DFT results

We ran r²SCAN-D4//ωB97X-D3(BJ) on O-atom loss on electron ionization of gaseous RuOBr4 (products: RuBr4⁺ + O + 2 e⁻) (remark: not checked against measurements) and found that its thermochemical threshold at 0 K is 12.29 eV.

When a vacancy of O in HfSiO4 (space group I41/amd) (charge -3, spin 1/2, about Cs symmetry, nucleus: O with 1 Si at 1.62 Å and 2 Hf at 2.16 to 2.17 Å, 3.69 Å from the atom with the most spin, mean of 2 alike) is calculated with DD-PBE0 on HSE06 geometries (remark: the state is in doubt), the isotropic ¹⁷O hyperfine constant A_iso is -18.1 MHz, the ¹⁷O axial hyperfine parameter b with A∥ = a + 2b is -2.57 MHz, the ¹⁷O quadrupolar coupling constant CQ is -2.75 MHz and the site spin magnetisation (Voronoi-cell integration) is 0.041 electrons.

We ran RPBE on rescaled PBEsol geometries on a free-standing 0.4 nm thick (0001) film of Co (space group P63/mmc) (2 atomic layers) (remark: this method missed its lab check on elements' work functions) and found that its WF is 4.78 eV.

We ran r²SCAN on WAl5 (space group No. 182) (r2SCAN structure) and found that its ballistic-limit conductance per cross-sectional area, current crossing the (0001) plane is 0.281 ×10¹⁵ S/m², its ballistic-limit conductance per cross-sectional area, current crossing the (10-10) plane is 0.319 ×10¹⁵ S/m², its ballistic-limit conductance per cross-sectional area, current crossing the (11-20) plane is 0.325 ×10¹⁵ S/m² and its ballistic-limit conductance per cross-sectional area, current crossing the (10-11) plane is 0.306 ×10¹⁵ S/m².

When Si–Si bond cleavage in the silicon cluster model Si(SiH3)(OH)2-SiH3 by two HF molecules in aqueous solution (3 further explicit waters, etchant at 1 mol/L, its parts already together, associative path) is calculated with ωB97M-V/SMD//B3LYP-D4 (remark: this method missed its lab check), the complexation free energy at 25 °C (reactant complex minus separated reactants) is 27.0 kJ/mol, the Gibbs energy change at 25 °C on going from the separated reactants to transition state 1 (Si-F formation accompanied by 3 H transfers) is 59.4 kJ/mol, the G(adduct intermediate) − G(separated reactants) at 25 °C is 44.6 kJ/mol, the ΔG(25 °C) for separated reactants → TS2 (3 H transfers accompanying Si–Si cleavage) is 74.7 kJ/mol and the relative free energy of the product complex (PC) at 25 °C, with the sum of the isolated reactants set to zero is -111.8 kJ/mol.

When chlorine interstitial (Cl_i) in a-In-Ga-Zn-O with In:Ga:Zn = 1:4:1 (charge -1, as a chloride ion, with Cl bonded to Ga at 2.29 Å) is calculated with r²SCAN (remark: a learned potential made the glass), the highest harmonic wavenumber of the defect with the host atoms frozen is 288 1/cm and the net atomic charge of that Cl from Bader analysis is -0.66 e.

We ran RPBE//rev-vdW-DF2 on Al(CH3CH(CH2)CH3)2(iPr-amd) adsorbed on Al/Ni-terminated NiAl(110) (iPr-amd: N,N'-diisopropylacetamidinate) (remark: the same calculation in rev-vdW-DF2 missed its lab check) and found that its energy of adsorption (negative = exothermic) is 0.49 eV and its E_form using solid Al and CH4, NH3 and H2 gases as references is 14.31 eV.

When gaseous GeHEt⁺ (doublet, cation of: ethylhydridogermanium) is calculated with ωB97X-D3(BJ), the Hirshfeld charge of the germanium atom is 0.75 e, the Hirshfeld (stockholder) charge of the terminal H directly attached to the central Ge is 0.02 e, the net Hirshfeld charge on the Et ligand is 0.23 e, the unpaired spin population on germanium from Hirshfeld analysis is 0.68, the Hirshfeld spin on the terminal H bound directly to the central Ge is 0.09 and the Hirshfeld spin population on the ethyl ligand is 0.23.